| Formula | Symmetry | Case | Theory | Remark | Result |
|---|---|---|---|---|---|
| WMoO6 | Cmm2 | +2% uniaxial strain along [100], other dimensions held | vdW-DF-C09 | doubtful | mean electron mass 0.45 electron masses |
| GeCrO3 | P-1 | - | PBE+U | - | lattice constant a 4.970 Å; lattice constant b 5.087 Å; lattice constant c 5.448 Å |
| rhombohedral LiYTe2 | R-3m | - | PET-OMat-S (machine-learned potential) | - | lowest optical phonon at the zone centre (negative if imaginary) 87.78 cm⁻¹ |
| rhombohedral ZrW3TiC5 | R3m | under biaxial strain of +1.2% in the (0001) plane | r2SCAN | - | density of states within about 0.2 eV of the Fermi level 0.395 states/eV per atom |
| monoclinic Cu2NI | C2 | - | PBEsol | - | mean distance from the I site to its 2 nearest neighbours 2.610 Å |
| monoclinic ZrCl4 | P2/c | - | HSE06@PBE | - | theoretical smallest direct gap 5.210 eV |
| orthorhombic CsSbI4 | Cmmm | - | PBEsol | - | energy of formation -0.87 eV per atom |
| orthorhombic BaHfGe2O7 | Imma | - | PBEsol | - | theoretical smallest direct gap 2.170 eV |
| δ-TiH2 | Fm-3m | - | CHGNet 0.3.0 (machine-learned potential) | - | lowest optical phonon at the zone centre (negative if imaginary) 599.1 cm⁻¹ |
| monoclinic CoNi7SiGe7 | Cm | +2.25% (100) biaxial strain, out-of-plane dimension fixed | PBEsol | doubtful: the average over energy may be far from the value at the Fermi level itself, and can even change the other way | density of states within about 0.4 eV of the Fermi level 0.355 states/eV per atom |
| β-SiBr4 | - | - | HSE06 | - | theoretical smallest direct gap 5.392 eV |
| trigonal Ga2AlAs3 | P3m1 | +3% (0001) biaxial strain, out-of-plane dimension fixed | PBE0 | - | theoretical smallest direct gap 1.523 eV |